Calculated properties

With harmonic transition-state theory on RPBE//rev-vdW-DF2, we obtain for the reaction SiH3CH3* → SiH2CH3* + H* on Si-terminated NiSi2(111) precovered with 1.7 PF3 per nm² (1.15 nm² cell) (remark: an adsorbed state may be short-lived) a log10 of the backward rate constant in s⁻¹ (300 °C, per site at unit coverages) of -2.7.
With HSE06 on r2SCAN geometries, we obtain for a hydroxyl's H at interstitial H (charge +1) in a-In–Ga–Zn–O with cation ratio In:Ga:Zn = 1:3:6 (remark: such values missed their lab check, which had only other elements; a learned potential made the glass; some sites aren't minima in HSE06; some sites include a lasting rearrangement of the glass) a size of the quadrupole coupling C_Q of ²H (mean over 31 sites) of 0.228 MHz, a size of the quadrupole coupling C_Q of ²H (lowest of 31 sites) of 0.136 MHz, a size of the quadrupole coupling C_Q of ²H (highest of 31 sites) of 0.308 MHz, a scatter (1σ) of the size of the quadrupole coupling C_Q of ²H (over 31 sites) of 0.052 MHz, a size of the quadrupole coupling C_Q of ²H (mean over the 7 sites where its O is bonded to 1 Ga and 1 Zn) of 0.232 MHz and a size of the quadrupole coupling C_Q of ²H (mean over the 3 sites where its O is bonded to 1 Ga and 2 Zn) of 0.252 MHz.
Calculations on an Al atom (bonded to 3 C, and to O of the surface) of intact adsorbed AlMe3 on AlN(10-10) with one OH adsorbed at each top-layer Al site and one H at each top-layer N site (at a coverage of 1.08/nm²) with r2SCAN on r2SCAN+rVV10 geometries (remark: the surface is metastable, as it has a lower form) yield a Bader charge of Al (ground state) of 2.32 e, a Bader charge of Al (with the core hole, counting its charge) of 2.43 e and an adsorbate's gain of Bader electrons with the core hole (which overstates the charge transfer) of 0.14.
With harmonic transition-state theory on r2SCAN+rVV10//rev-vdW-DF2, we obtain for the reaction Al(CH3CH(CH2)CH3)3F* → Al(CH3CH(CH2)CH3)3* + F* on Al-terminated D023-ZrAl3(110) (remark: the same calculation in rev-vdW-DF2 missed its lab check on barriers; only an estimate, as no saddle converged; a reactant or product has no intact minimum) a log10 of the forward rate constant in s⁻¹ (200 °C) of 2.9, a log10 of the forward rate constant in s⁻¹ (300 °C) of 4.6 and a log10 of the forward rate constant in s⁻¹ (400 °C) of 5.9.